First-principles data

According to PET-OMat-S (machine-learned potential), Hg2SSe in R3m (R3m order with 12% unlike pairs) has an energy relative to the R3m order with 25% unlike pairs of 0.089 meV/atom.

At the PET-OMat-S (machine-learned potential) level, ordered ZnSe0.5Te0.5 in R3m (R3m ordering, 12% unlike pairs) shows an energy relative to the R3m order with 25% unlike pairs of -0.719 meV/atom.